{"formula": "diamond cubic Si", "sg": "Fd-3m", "case": "N on Si's site next to interstitial H, charge 0, C3v symmetry, atom: the defect's H, with 1 Si as neighbours", "xc": "r2SCAN meta-GGA", "on-site force constant (stiffest axis, with all other atoms held) [eV/Å²]": 18.4, "on-site force constant (middle axis, with all other atoms held) [eV/Å²]": 1.21, "on-site force constant (softest axis, with all other atoms held) [eV/Å²]": 1.21, "harmonic zero-point energy with H less that with D [meV]": 60}
{"formula": "short-circuited NbN(111)/wz-Al₀.₇₅Y₀.₂₅N(0001)/NbN(111) heterostructure with each electrode terminated by its N plane", "case": "t = 8 cation layers, ordered zigzag chains of minority cations, NbN (B1) strained to film, monodomain, abrupt interfaces, layers numbered along +P", "xc": "r2SCAN+rVV10", "remark": "not checked against measurements; the electrode is strained by up to 7.4%; an electrode reconstructed", "out-of-plane polar cation-anion offset in cation plane 1 [Å]": 0.43, "out-of-plane polar cation-anion offset in cation plane 2 [Å]": 0.57, "out-of-plane polar cation-anion offset in cation plane 3 [Å]": 0.56, "out-of-plane polar cation-anion offset in cation plane 4 [Å]": 0.56, "out-of-plane polar cation-anion offset in cation plane 5 [Å]": 0.56, "out-of-plane polar cation-anion offset in cation plane 6 [Å]": 0.56}
{"formula": "W self-diffusion along the Σ19 (116)[1-10] symmetric tilt grain boundary in bcc W", "xc": "r2SCAN meta-GGA", "remark": "this method missed its lab check", "formation energy of the W vacancy [eV]": 1.32, "formation energy of the W self-interstitial [eV]": 0.46}
{"formula": "non-crystalline InGaZnO₄ formed by cooling at 3 kelvin per picosecond", "case": "O atom (bonded to 1 In, 1 Ga and 1 Zn; to 2 In, 1 Ga and 1 Zn without the defect; 3.51 Å from the defect) at interstitial H (charge -1; as a hydroxyl; nearest metals Zn at 2.5 Å, Zn at 2.6 Å, Ga at 2.7 Å, Zn at 2.8 Å and Ga at 3.2 Å)", "xc": "LAK on r2SCAN geometries", "remark": "such values missed their lab check; a learned potential made the glass; metals trap two of the electrons, and in HSE06 such forms are almost never as stable as charge +1; includes a lasting rearrangement of the glass", "quadrupole coupling C_Q of ¹⁷O [MHz]": 4.34}